Calculated properties

tetragonal Cu5 Tl1 Zn4 (No. 123)
functional: r2SCAN
density of states within about 0.2 eV of the Fermi energy: 0.239 states/eV per atom

MnCo4In3 (R-3m), +1% biaxial strain in the (0001) plane
functional: HSE06
density of states within about 0.2 eV of the Fermi energy: 0.522 states/eV per atom
spin polarisation in the vicinity of the Fermi level: -55.19 %
highest spin moment of any atom: 3.903 μ_B

Hf6SnBi2 (P-62m)
functional: LDA
density of states within about 0.2 eV of the Fermi energy: 0.445 states/eV per atom

monoclinic Ag1 Au1 Ba1 (No. 12), at the lattice parameters of SrAuAg
functional: r2SCAN
density of states within about 0.2 eV of the Fermi energy: 0.307 states/eV per atom

cubic C1 Hf2 Pt6 (No. 225)
functional: vdW-DF3-opt2
density of states within about 0.2 eV of the Fermi energy: 0.696 states/eV per atom

tetragonal Ba1 Fe2 O5 Y1 (No. 123)
functional: r2SCAN
remark: not the ground state
density of states within about 0.2 eV of the Fermi energy: 0.208 states/eV per atom
spin polarisation in the vicinity of the Fermi level: -58.25 %
highest spin moment of any atom: 3.745 μ_B

La2ScO2 (I4/mmm)
functional: PBEsol
density of states within about 0.2 eV of the Fermi energy: 1.774 states/eV per atom

tetragonal Cr1 N3 Ti2 (No. 139), under biaxial strain of -2.25% in the (001) plane
functional: PBEsol
density of states within about 0.2 eV of the Fermi energy: 0.352 states/eV per atom
spin polarisation in the vicinity of the Fermi level: -13.14 %
highest spin moment of any atom: 1.918 μ_B
E_MAE (easy axis > 0): 0.028 meV atom⁻¹
magneto-crystalline anisotropy energy (MAE) per volume (positive values favour an easy axis): 0.521 MJ/m³
orbital part of the moment on the most strongly magnetic element: -0.034 μ_B

rhombohedral Ni3 Se2 Tl2 (No. 166)
functional: rev-vdW-DF2
density of states within about 0.2 eV of the Fermi energy: 0.756 states/eV per atom

trigonal thulium oxyselenide (No. 164)
functional: r2SCAN
density of states within about 0.2 eV of the Fermi energy: 0.781 states/eV per atom
spin polarisation in the vicinity of the Fermi level: -89.75 %
highest spin moment of any atom: 1.857 μ_B

tetragonal Co1 Nb1 Zn2 (No. 123)
functional: LDA
density of states within about 0.2 eV of the Fermi energy: 0.800 states/eV per atom
avg. Fermi velocity vF: 3.833 10⁵ m/s

tetragonal Ca1 Fe4 Ge4 La1 (No. 123)
functional: HSEsol
density of states within about 0.2 eV of the Fermi energy: 0.386 states/eV per atom
spin polarisation in the vicinity of the Fermi level: -36.51 %
highest spin moment of any atom: 3.090 μ_B

monoclinic Au2 Ba2 Zn1 (No. 12), under biaxial strain of +0.8% in the (001) plane
functional: r2SCAN
density of states within about 0.2 eV of the Fermi energy: 0.665 states/eV per atom
energy relative to the unstrained structure: 0.466 meV atom⁻¹
average of the two in-plane principal stresses (tension taken as positive): 0.329 GPa

tetragonal As4 Cd2 Ge1 Sn1 (No. 121)
functional: LDA
density of states within about 0.2 eV of the Fermi energy: 0.120 states/eV per atom

orthorhombic Al1 Ga1 V6 (No. 38)
functional: BEEF-vdW
density of states within about 0.2 eV of the Fermi energy: 0.763 states/eV per atom

hexagonal Al1 Y1 Zn1 (No. 194)
functional: BEEF-vdW
remark: doubtful: the average over energy may be far from the value at the Fermi level itself, and can even change the other way
density of states within about 0.2 eV of the Fermi energy: 0.604 states/eV per atom

tetragonal Al1 Pt2 Ti1 (No. 123), at the lattice parameters of TiCu₂Al
functional: v2-sregTM
density of states within about 0.2 eV of the Fermi energy: 0.759 states/eV per atom
avg. Fermi velocity vF: 3.812 10⁵ m/s

rhombohedral Hg4 Te5 Zn1 (No. 166)
functional: r2SCAN+rVV10
density of states within about 0.2 eV of the Fermi energy: 0.514 states/eV per atom

tetragonal Hf1 Ni1 Pt2 (No. 139)
functional: HSE06
density of states within about 0.2 eV of the Fermi energy: 0.301 states/eV per atom
avg. Fermi velocity vF: 6.138 10⁵ m/s
Voigt–Reuss–Hill shear modulus: 99.79 GPa
E_Hill: 261.3 GPa
elastic stiffness coefficient c11: 308.9 GPa
elastic stiffness coefficient c12: 184.7 GPa

tetragonal germanium monotelluride (No. 139)
functional: LDA
density of states within about 0.2 eV of the Fermi energy: 0.273 states/eV per atom
avg. Fermi velocity vF: 8.015 10⁵ m/s

monoclinic B3 V2 Zr2 (No. 12)
functional: r2SCAN
density of states within about 0.2 eV of the Fermi energy: 0.577 states/eV per atom

monoclinic N3 Zr4 (No. 12)
functional: BEEF-vdW
density of states within about 0.2 eV of the Fermi energy: 0.383 states/eV per atom

orthorhombic Ca1 Pd1 Sn2 (No. 63)
functional: HSEsol
density of states within about 0.2 eV of the Fermi energy: 0.319 states/eV per atom

orthorhombic Hf3 O1 P1 (No. 63)
functional: HSE06
density of states within about 0.2 eV of the Fermi energy: 0.396 states/eV per atom

rhombohedral Pt1 Se6 Sn1 Ti1 (No. 146), at the lattice parameters of TiSnPtS₆
functional: rev-vdW-DF2
density of states within about 0.2 eV of the Fermi energy: 0.272 states/eV per atom

Al5SeP4 (R-3m)
functional: GAM
density of states within about 0.2 eV of the Fermi energy: 0.138 states/eV per atom

trigonal Bi2 P2 Ti3 Zr1 (No. 156)
functional: r2SCAN
density of states within about 0.2 eV of the Fermi energy: 0.366 states/eV per atom
Voigt–Reuss–Hill shear modulus: 67.11 GPa
E_Hill: 167.6 GPa
elastic stiffness coefficient c11: 177.8 GPa
elastic stiffness coefficient c12: 69.35 GPa
elastic stiffness coefficient c13: 81.10 GPa

monoclinic Ge2 Nb1 Si2 Ti1 (No. 5), ε_[010] = -1.6%, uniaxial
functional: r2SCAN
density of states within about 0.2 eV of the Fermi energy: 0.263 states/eV per atom
energy relative to the unstrained structure: 3.482 meV atom⁻¹
axial stress under uniaxial loading (tensile positive): -4.489 GPa

rhombohedral Co1 Pd2 Pt1 Te6 (No. 148), P = 0.5 GPa
functional: r2SCAN
remark: doubtful
density of states within about 0.2 eV of the Fermi energy: 0.463 states/eV per atom

monoclinic Ag2 Sb1 Se4 Sn1 (No. 10), at the lattice parameters of Ag₂SnSbTe₄
functional: r2SCAN
density of states within about 0.2 eV of the Fermi energy: 0.282 states/eV per atom

orthorhombic In2 Te1 (No. 63)
functional: HLE17
density of states within about 0.2 eV of the Fermi energy: 0.354 states/eV per atom

Au2In2Bi (P3m1)
functional: r2SCAN
density of states within about 0.2 eV of the Fermi energy: 0.407 states/eV per atom